Simulation summary

crystal	symmetry	system	functional	remark	result
Mo2S2SeTe	P3m1	+1.2% biaxial strain in the (0001) plane	HSE06	-	calculated band gap 0.33 eV
Ti3VO8	C222	-1% uniaxial strain along [100]	PBE	-	magnetic moment 0.08 μB/atom
trigonal InGaAlN3	P3m1, no. 156	ε = +3.6% along [0001], all other strain components zero	HSE06@PBE	-	calculated band gap 1.26 eV
orthorhombic TiV2NbO8	Cmm2, no. 35	uniaxial strain ε = -2% along [001]	PBEsol	-	lattice constant a 6.538 Å; lattice constant b 6.599 Å; lattice constant c 5.731 Å; density 4.978 g/cm³; mean distance to the nearest neighbour 1.913 Å; shortest distance from Ti to its first shell of neighbours 1.930 Å
tetragonal ScBiO2S	I4mm, no. 107	-	PBEsol	-	volume 15.5 Å³/atom
trigonal InAl2As3	P3m1, no. 156	-	PBEsol	-	electron effective mass 0.06 m_e
orthorhombic Na2PrTe2F	Cmmm, no. 65	-	PBE	-	formation energy -1.68 eV/atom
In3Ga5TeSe7	Cm	+2.4% biaxial strain in the (100) plane, other dimensions held	MACE-MPA-0+D3(BJ) (machine-learned potential)	-	energy relative to the unstrained cell 9.420 meV/atom; mean in-plane stress, positive in tension 2.164 GPa
orthorhombic Ga2S2Se	Imm2, no. 44	(100) biaxial strain, ε = -1.2%	GW (G0W0 from PBE)	-	calculated smallest direct gap 1.778 eV
hexagonal CaCuP	P6_3/mmc, no. 194	uniaxial strain ε = +3% along [0001]	PET-OMAD-S (machine-learned potential)	without LO-TO splitting	highest zone-center phonon 304 cm-1
monoclinic ordered InP0.25As0.75	Pc, no. 7	-	HSE06	doubtful: it includes the strain energy of another functional's geometry	energy relative to the Pmm2 order -0.111 meV/atom
Sb2STe2	-	sheet, +0.75% biaxial strain in its plane	PBE+D2	-	energy relative to the unstrained cell 0.939 meV/atom; mean in-plane stress, positive in tension 0.681 N/m